{"formula": "baddeleyite (ZrO2)", "case": "Cl–C defect pair (Cl_O–C_O), charge -2, spin 1/2, on the O site with 4 Zr at a mean 2.21 Å and the O site with 3 Zr at a mean 2.09 Å, about C1 symmetry, nucleus: Zr with 6 O at 2.11 to 2.28 Å and 1 Cl at 2.41 Å, with the most spin", "xc": "r2SCAN on HSE06 geometries", "remark": "hardly checked against measurements for such a metal; the orbital term is left out, and may be large; the isotropic part lacks core polarization; in a test radical the isotropic part was over 25% off the all-electron value", "axial ⁹¹Zr hyperfine coupling b (A∥ = a + 2b) [MHz]": -8.24}